Calculated properties

[HSE06] HfZrO4 (space group Pc), Si on Hf's site next to W on Hf's site, polar orthorhombic phase, Hf and Zr in alternate (001) planes, charge -1, spin 3/2, about C1 symmetry: net spin on all the Hf atoms = 0.03 electrons, net spin on all the O atoms = 0.64 electrons, net spin on all the Si atoms = 0.00 electrons, net spin on all the W atoms = 2.20 electrons, net spin on all the Zr atoms = 0.13 electrons
[HSE06] HfO2 (space group Pca21), La on Hf's site next to Y on Hf's site, charge -1, spin 1/2, about C1 symmetry (remark: this charge is never the stable one; the electron may be partly the host's own): net spin on all the Hf atoms = -0.01 electrons, net spin on all the La atoms = 0.04 electrons, net spin on all the O atoms = 0.99 electrons, net spin on all the Y atoms = -0.01 electrons